SiH3Cl adsorbed on (112)-oriented, Si-terminated tetragonal WSi2 after prior adsorption of 16.9 F atoms/nm² (1.24 nm² cell) was studied in rev-vdW-DF2 (remark: the surface itself rearranges; the layer has a lower arrangement that the search missed; may include a further rebuilding of the surface), where its r_max(Si–H), adsorbate-internal bonds equals 1.49 Å and its internal Si-Cl bond length of the adsorbate equals 2.08 Å.